Computed values

| Compound | Symmetry | Method | Remark | Formation energy [eV/atom] |
|---|---|---|---|---|
| ordered In2Sn0.5Ge0.5S | I-4, tetragonal | HSE06 | - | -0.26 |
| AsSc2Te | P6_3/mmc, hexagonal | SCAN | doubtful: it includes the strain energy of another functional's geometry | -1.49 |
| Li2InAlSe4 | I-4 | AM05 | doubtful: it includes the strain energy of another functional's geometry | -0.94 |
| MoPt2Ni2 | C2/m | PBEsol | - | -0.24 |
| Ge4N8PbSi | R3m, rhombohedral | r2SCAN | doubtful: two programs disagree under PBEsol | 0.13 |
| Al3CuNiRu | Amm2, orthorhombic | MACE-MPA-0 (machine-learned potential) | - | -0.38 |
| AuCoO2 | R-3m, rhombohedral | optB88-vdW | - | -0.95 |
| Al5N2As3 | I-4m2 | PBEsol | - | -0.58 |
| Hf2S4Se2Sn | P-3m1, trigonal | rVV10 | - | -1.21 |
| I5In4Tl | Immm, orthorhombic | PET-MAD-S 1.6 (machine-learned potential) | - | -0.67 |
| MgHg3S4 | I-42m | WC | - | -0.47 |
| AgCaN | P4_2/mmc, tetragonal | r2SCAN | doubtful | -0.39 |